1. bare θ-TaN(0001), ending in Ta, surface Ta atom (bonded to 3 N, and to 2 C and Mo of the adsorbate; level with the adsorbate-free surface's top heavy atom) beside reacted Mo(CO)6 (split into C5MoO5 (on Ta) and CO (on Ta)), areal coverage of 1.12 per square nanometer: RPBE ΔSCF on r²SCAN+rVV10 geometries (remark: its lab check passed, but had no case like this; the surface is metastable, as it has a lower form; other products may be lower) Ta 4f7/2 chemical shift referenced to the substrate's own Ta 4f7/2 line -0.32 eV